## CaNiCN, (100)-oriented film, slab thickness of about 9 Å, surface indexed in the ordered cell
HSE06 results
electron work function: 2.7 eV

## SrNi2Ge (strontium nickel germanide) in R-3m, (10-10) facet, 9.4 Å thick film
HSE06 results
electron work function: 3.4 eV

## CaTl3 in Pm-3m, (111) surface, 22.0 Å film
r2SCAN results
electron work function: 3.6 eV

## URuGa in P-62m, (10-10) surface, 17.4 Å film
r2SCAN results
remark: doubtful
electron work function: 3.1 eV